Q: What does B3LYP-D4/C-PCM give for the first transition state in the aqueous cleavage of the Si-N bond of Si(NH2)F2-NHSiH3 (a cluster model of silicon nitride) by F⁻ (3 further explicit waters, etchant at 1 mol/L, associative path; at this point: Si-O forms)?
A: The Si-N distance (bond to the leaving group) is 1.694 Å, the magnitude of the imaginary frequency is 41 cm-1, the Si-O distance (forming bond) is 2.533 Å and the angle between the forming bond and the bond to the leaving group is 81 degrees.

Task: estimate the r2SCAN+rVV10 result for the reaction SiHCl3(g) → SiHCl2* + Cl* (dissociative adsorption) at two neighbouring top atoms (bare C and bare C) on 4H-SiC(000-1), otherwise H-terminated (surface supercell of 0.98 nm²) (remark: its electronic state is in doubt).
Answer: Si-C distance at the transition state (a bond that the reaction forms) 2.56 Å, Cl-C distance at the transition state (a bond that the reaction forms) 2.70 Å, Si-Cl distance at the transition state (a bond that the reaction breaks) 2.09 Å and lower bound on the transition state's imaginary frequency 335 cm-1

Task: estimate the r2SCAN meta-GGA result for an In atom (neighbours O at 2.08, 2.08, 2.15 and 2.20 Å; H at 1.82 Å; nearest metal In at 3.17 Å; 1.82 Å from the defect) at interstitial H (charge -1; as H on metal; nearest metals In at 1.8 Å, Ga at 2.7 Å, Zn at 2.9 Å, Ga at 2.9 Å and In at 2.9 Å) in InGaZnO4 (amorphous, quench rate = 3 K/ps) (remark: such values missed their lab check, which had only other elements; a learned potential made the glass; usually not the lowest form at this charge; includes a lasting rearrangement of the glass).
Answer: quadrupole coupling C_Q of ¹¹⁵In 223 MHz and field-gradient asymmetry η 0.85

Task: estimate the PBE0-D3(BJ)//ωB97X-D3(BJ) result for the gas-phase dissociative ionization e⁻ + CF3CH2CF3 → CF3CHCF3⁺ (rearranged) + H + 2 e⁻ (parent molecule: 1,1,1,3,3,3-hexafluoropropane).
Answer: thermochemical threshold energy at 0 K 13.66 eV

Q: What does transition-state theory on ωB97M-V//r2SCAN+rVV10 give for the reaction OH* + APTES → C9H22NO3Si* + H2O (APTES = (3-aminopropyl)triethoxysilane) on amorphous Al2O3 with 7.2 OH per nm² (1.11 nm² cell, gas at 10 Pa) (remark: r2SCAN+rVV10 missed its lab check on sticking probabilities; a lower path may exist; crowded by its periodic images; one patch of a glass that a learned potential made; the slab has a lower form; with estimated vibrations)?
A: The log10 of the rate constant of the reaction from the adsorbed state in s⁻¹ (250 °C) is -4.0.

Q: What does LAK on r2SCAN geometries give for an O atom (bonded to 2 Ga and 1 Zn; 3.99 Å from the defect) at interstitial H (charge -1; as a hydroxyl; nearest metals Zn at 2.6 Å, In at 2.6 Å, In at 2.7 Å, Ga at 3.0 Å and Ga at 3.1 Å) in amorphous In-Ga-Zn-O (In:Ga:Zn = 1:3:2) (remark: such values missed their lab check; a learned potential made the glass; metals trap two of the electrons, and in HSE06 such forms are almost never as stable as charge +1)?
A: The quadrupole coupling C_Q of ¹⁷O is 5.21 MHz.

Task: estimate the optB88-vdW//rev-vdW-DF2 result for the reaction RuO(OH)* → RuO2* + H* on Ru(0001) (remark: the same calculation in rev-vdW-DF2 missed its lab check).
Answer: activation barrier from the adsorbed reactant 1.04 eV

Q: What does CCSD(T)//ωB97X-D3(BJ) give for the gas-phase dissociative electron attachment e⁻ + GeMe2(NH2)2 → GeMe2(NH2)⁻ + NH2 (remark: not checked against measurements)?
A: The thermochemical threshold energy at 0 K is 2.52 eV.

Q: What does CCSD(T) with measured sublimation enthalpies give for the reaction MoCp(CO)2(NO)(g) + 3 H2O(g) → Mo(s) + HCN(g) + 6 CO(g) + 5 H2(g)?
A: The reaction enthalpy at 298 K is 4.12 eV.

Task: estimate the PBEsol + Boltzmann transport with a constant relaxation time result for CaIrIn4 in Pmma, No. 51 (r²SCAN geometry, b < c < a setting) (remark: the same calculation in r2SCAN missed its lab check on Hall coefficients for a constant mean free path).
Answer: ordinary weak-field Hall coefficient at 295 K (negative if electron-like) (field along a) 9.53 ×10⁻¹⁰ m³/C, ordinary weak-field Hall coefficient at 295 K (negative if electron-like) (field along b) 10.6 ×10⁻¹⁰ m³/C, ordinary weak-field Hall coefficient at 295 K (negative if electron-like) (field along c) 7.35 ×10⁻¹⁰ m³/C and ordinary weak-field Hall coefficient at 295 K (negative if electron-like) (averaged over directions) 9.15 ×10⁻¹⁰ m³/C

Task: estimate the r2SCAN-D4//PBE0-D3(BJ) result for the gas-phase reaction ZnMe(NEt2) → Zn(NEt2) + Me (remark: the same calculation in ωB97M-V missed its lab check).
Answer: bond dissociation enthalpy at 298 K 297.6 kJ/mol

Q: What does PBE0-D3(BJ)//ωB97X-D3(BJ) give for dissociative electron ionisation of an isolated TeHI molecule into TeH⁺, atomic iodine and 2 outgoing electrons (remark: not checked against measurements)?
A: The thermochemical threshold energy at 0 K is 10.71 eV.